orthorhombic KMg2BiTe (Pnma) by r2SCAN+rVV10 → bulk modulus 26 GPa
tetragonal NaBeN (I4_1/acd) by DFT-r2SCAN → bulk modulus 81 GPa
orthorhombic SrSi6N8 (Pmn2_1) by DFT-r2SCAN → bulk modulus 172 GPa
orthorhombic Ba4Nb14O23 (Cmmm) by DFT-r2SCAN → bulk modulus 182 GPa
rhombohedral Tl3AsSe3 (R3m) by r2SCAN+rVV10 → bulk modulus 25 GPa
monoclinic Hf5N6 (C2/m) by DFT-r2SCAN → bulk modulus 235 GPa
trigonal Fe4Sb2O9 (P321) by r2SCAN+U → bulk modulus 37 GPa
trigonal CaGaAlSi (P3m1) by DFT-r2SCAN → bulk modulus 58 GPa
MgPtAl2O6 (R3) by DFT-r2SCAN → bulk modulus 222 GPa
Ba4La2Cu5TiO14 (P4/mmm) by DFT-r2SCAN → bulk modulus 113 GPa
tetragonal Be2PoTe (P-4m2) by DFT-r2SCAN → bulk modulus 55 GPa
Y2MgNiO6 (R-3) by r2SCAN+U → bulk modulus 164 GPa
tetragonal CaLu2O4 (P4_122) by DFT-r2SCAN → bulk modulus 138 GPa
NaLiCuAl4Si2 (I4mm) by DFT-r2SCAN → bulk modulus 55 GPa
orthorhombic PdTi11O24 (Pmmm) by r2SCAN+U → bulk modulus 234 GPa
monoclinic Ba2LaYPd4 (P2/c) by DFT-r2SCAN → bulk modulus 31 GPa
hexagonal Re3Co (P6_3/mmc) by DFT-r2SCAN → bulk modulus 353 GPa
VCr2C (Cmcm) by DFT-r2SCAN → bulk modulus 302 GPa
LiCaMgPd13Si2 (P4mm) by DFT-r2SCAN → bulk modulus 138 GPa
trigonal Li3Zr2Ir4Te12 (P-3m1) by r2SCAN+D4 → bulk modulus 50 GPa
triclinic Hf7AsO16 (P1) by DFT-r2SCAN → bulk modulus 170 GPa
Pt2Au3 (R-3m) by DFT-r2SCAN → bulk modulus 197 GPa
orthorhombic SiAsSe (Pnna) by r2SCAN+rVV10 → bulk modulus 30 GPa
monoclinic YSc2Ge6SbTe12 (C2/m) by DFT-r2SCAN → bulk modulus 33 GPa